Calculated properties

Within r²SCAN+D3(BJ), wurtzite BP (space group P63mc) is found to have an elastic-constant Debye temperature TD of 1107 K. In the lab, BP (zincblende, F-43m) shows a Debye temperature of 1025 K.

Ga₃PAs₂ (space group P3m1) was studied in LDA, where its elastic-constant Debye temperature TD equals 369.5 K.

Within PBEsol, ordered Ta₀.₅Nb₀.₅N (space group Pmm2) is found to have an elastic-constant Debye temperature TD of 680.8 K.

Within optB88-vdW, ordered Si₀.₅Ge₀.₅ (space group P6̄m2) is found to have an elastic-constant Debye temperature TD of 448.3 K.